DFT results

r2SCAN+rVV10 gives Ga$_{5}$Lu$_{3}$O$_{12}$ (#230) a density of 7.92 g/cm³, an energy above competing phases of -27 meV/atom and a cohesive energy of 6.01 eV/atom.